* a free-standing (101) film of 6 cation layers cut from anatase (I41/amd) TiO2, 2×1 cell, bare, doped with 1 Ce for Ti per 39 Å² cell, dopants in the middle layers: r2SCAN+rVV10 (remark: not checked against measurements) solution energy (taking up fluorite CeO2 and giving off rutile TiO2) 2.111 eV per Ce, magnitude of the dopant-induced change in the vacuum potential step across the slab 0.03 eV